Calculated properties

| formula | space group | theory | shear modulus [GPa] | Young's modulus [GPa] | Poisson ratio | density [g/cm³] | hydrostatic bulk modulus [GPa] | universal anisotropy index | observed |
|---|---|---|---|---|---|---|---|---|---|
| CaAgCuF<sub>6</sub> | P-31c, trigonal | r²SCAN | 17.7 | 48.2 | 0.36 | 4.34 | 47.9 | 0.91 | - |
| Bi<sub>12</sub>TiO<sub>20</sub> | I23, cubic | r²SCAN | 31.7 | 81.1 | 0.28 | 8.96 | 61.3 | 0.70 | density = 9.1 g/cm³ (sillenite, single crystal, pycnometry) |
| Rb<sub>2</sub>Hg<sub>2</sub>PdBr<sub>8</sub> | C2/m, monoclinic | r2SCAN+rVV10 | 7.9 | 20.4 | 0.30 | 5.41 | 16.2 | 0.96 | - |
| Ti2Pt3Cu3 | R32 | r²SCAN | 59.9 | 162 | 0.35 | 12.7 | 179 | 0.34 | - |
| Ta<sub>2</sub>Pd<sub>3</sub>S<sub>8</sub> | Pbam, orthorhombic | r²SCAN | 21.0 | 50.3 | 0.20 | 5.74 | 23.2 | 2.5 | - |
| MgAl2B6 | P6/mmm | r²SCAN | 142 | 340 | 0.20 | 3.04 | 183 | 3.4 | - |
| Nb3GeC | Cmcm | r²SCAN | 111 | 285 | 0.28 | 8.17 | 218 | 0.49 | - |
| BaAgMgF6 | C2/m | r²SCAN | 24.8 | 64.7 | 0.30 | 4.77 | 49.4 | 1.0 | - |